{"compound": "MgO (magnesium oxide)", "system": "substitutional Br impurity at the O site (BrO), in the q = +1 charge state", "method": "DFT-r2SCAN", "distance from Br to Mg (the 6 nearest Mg) [Å]": 2.36, "stretching force constant between Br and Mg (the 6 nearest Mg) [eV/Å²]": 7.6}